[PET-OMat-S (machine-learned potential)] kotulskite (PdTe), +1% biaxial strain in (0001), no Poisson relaxation: lowest ω_opt(Γ) (< 0 if imaginary) = 60.75 cm-1
[AM05] AlInV2O8 (space group C2/m): formation energy from the elements = -2.43 eV per atom
[GW (G0W0 from r2SCAN)] SnClI (space group Pnma): calculated band gap E_g = 3.56 eV
[PET-OMAD-S (machine-learned potential)] KIrSe2 (space group R-3m): bulk modulus B_0 = 62 GPa
[PET-OMat-S (machine-learned potential)] FeCo2Zn (space group Fm-3m): atomic volume = 11.5 Å3/atom
[DFT-HSE06] AlGa3P2As2 (space group P3m1), at a pressure of 4 GPa: calculated minimum direct band gap = 1.815 eV
[MS-PBEl] PdInAgCu (space group P4mm), with the lattice vectors of PdAuAgCu (remark: doubtful): ⟨v_F⟩ = 7.148 10⁵ m/s
[DFT-PBEsol] AlB5N6 (space group R3): atomic volume = 6.6 Å3/atom
[DFT-r2SCAN] Ti2FeIr2PdAl2 (space group P-4m2) (remark: without LO-TO splitting): highest Γ-point phonon frequency = 356 cm-1
[DFT-HSE06] Cd3Hg2S5 (space group R3m), under uniaxial strain of -1% in the [0001] direction: strain averaged over the two transverse directions = 0.298 %
[DFT-r2SCAN] ZrNiCuSi2 (space group I-4m2), -1.2% uniaxial strain along [100]: electronic density of states near the Fermi level (within about 0.2 eV) = 0.265 states/eV per atom, E_strained − E_unstrained = 1.268 meV/atom, axial stress under uniaxial loading (tensile positive) = -2.409 GPa
[DFT-PBEsol] HfMo3 (space group P4/mmm): bulk modulus B_0 = 226 GPa
[DFT-PBEsol] Sc3Co6ZnIn2 (space group C2/m): electronic density of states near the Fermi level (within about 0.4 eV) = 0.861 states/eV per atom, polycrystalline shear modulus in the Voigt-Reuss-Hill approximation = 64.32 GPa, Young's modulus (Voigt–Reuss–Hill average) = 168.5 GPa, VRH Poisson's ratio = 0.310, longitudinal acoustic velocity (polycrystalline average) = 5.451 km s⁻¹, polycrystalline shear wave velocity = 2.859 km s⁻¹
[SCAN] YAgCuIn (space group F-43m): electronic density of states near the Fermi level (within about 0.2 eV) = 0.319 states/eV per atom, ⟨v_F⟩ = 7.655 10⁵ m/s
[DFT-HSE06] PtSO4 (space group I-4): calculated band gap E_g = 3.47 eV
[DFT-r2SCAN] LaYO3 (space group P-6m2): atomic volume = 20.6 Å3/atom
[HISS] WRu3Si2 (space group P4/mmm): calculated band gap E_g = 0.00 eV
[SG4] Al4N2PAs (space group I-42m): atomic volume = 15.0 Å3/atom
[BEEF-vdW] Hf4O2AsTe (space group P-6m2): electronic density of states near the Fermi level (within about 0.2 eV) = 0.601 states/eV per atom
[HSE06+D3(BJ)] HfTi2S6 (space group P-31m), on the lattice of HfNb2S6: calculated minimum direct band gap = 1.470 eV
[DSH] AlBN2 (space group Cm), +1.5% biaxial strain in (001), no Poisson relaxation: calculated band gap E_g = 4.89 eV
[DFT-r2SCAN] SrGaB2O6 (space group R-3), +1% equibiaxial strain in (0001): perpendicular strain ε_⊥ along the (0001) normal = -1.409 %
[PBEsol+D3(BJ)] C5Bi4 (space group R3c) (remark: doubtful: it relaxed to a cell whose proportions differ from the given one's by over 8%): atomic volume = 17.2 Å3/atom
[DFT-PBEsol] CoNi2Ga (space group P4/mmm), with the lattice vectors of PtNi2Ga: electronic density of states near the Fermi level (within about 0.2 eV) = 1.212 states/eV per atom, ⟨v_F⟩ = 1.774 10⁵ m/s, spin polarization P close to the Fermi level = -80.42 %, largest local spin magnetic moment μ_spin = 1.418 μB
[HISS] BaCa2I6 (space group R-3m): calculated minimum direct band gap = 4.880 eV
[DFT-HSE06] K2N3Br (space group P4/mbm): calculated minimum direct band gap = 4.999 eV
[r2SCAN+rVV10] CaSn2Pb2S5 (space group Imm2): formation energy from the elements = -0.98 eV per atom
[MS0] Nb3IrNi2 (space group P4/mmm): electronic density of states near the Fermi level (within about 0.2 eV) = 0.887 states/eV per atom
[MS-PBEl] Sc2NbSi2 (space group P4/mbm): atomic volume = 18.2 Å3/atom
[DFT-r2SCAN] Li6YLuBi4 (space group C2/m): calculated band gap E_g = 0.00 eV
[DFT-r2SCAN] LaMnGe (space group P4/nmm) (remark: doubtful: it relaxed to a cell whose proportions differ from the given one's by over 8%): atomic volume = 23.1 Å3/atom
[DFT-r2SCAN] Li2SrSnTe2Se2 (space group Fmm2): atomic volume = 28.8 Å3/atom